Calculated properties

Formula & Case & Functional & Remark & Result \\
\hline
gas-phase ion-pair formation e⁻ + CrCp(CO)2(NO) → CrCp(CO)2⁺ + NO⁻ + e⁻ & - & ωB97M-V//ωB97X-D3(BJ) & not checked against measurements; far from the other functionals; the double hybrid and the other functionals disagree & thermochemical threshold at 0 K 8.28 eV \\
amorphous 2:3:1 indium-gallium-zinc oxide & Ga atom (neighbours O at 1.82, 1.82, 1.82 and 1.91 Å; nearest metal Zn at 3.04 Å; 2.25 Å from the defect) at an O vacancy (charge +2; the missing O was bonded to 2 In, 1 Ga and 1 Zn; nearest metals In at 2.1 Å, Ga at 2.2 Å, In at 2.3 Å, Zn at 2.6 Å and In at 3.2 Å) & r2SCAN ΔSCF & not checked against measurements; a learned potential made the glass; without the cell's charged background, about 0.2 eV higher per unit of positive charge & Ga 2p core-level shift (CLS) from the mean Ga binding energy in the pristine film 0.12 eV \\